Calculated properties

Within r2SCAN+U, ZnNi17O24Se2 (space group R-3m) (remark: the magnetic order is undecided) is found to have a maximum atomic magnetic moment μ_max of 1.67 Bohr magnetons, a magnetic polarization J of 0.15 T and an energy of the lowest non-ferromagnetic order relative to the ferromagnetic state of -85 meV per magnetic atom.

Within G₀W₀@r2SCAN, Cd3In (space group Pm-3m) is found to have a G0W0 electron lifetime at 2 eV of 11.9 fs, a G₀W₀ IMFP for 2 eV electrons of 19.1 nm, a G₀W₀ IMFP for 5 eV electrons of 4.4 nm, a quasihole lifetime at 2 eV from one-shot GW of 12.9 fs and a hole IMFP at 2 eV (G0W0) of 19.2 nm.

Within r²SCAN, ScHS (space group P-6m2) is found to have an atomic volume of 12.5 A^3/atom.

Within r²SCAN, BeAl2GeO6 (space group Pnma) is found to have a magnetic moment of 0.00 μB per atom.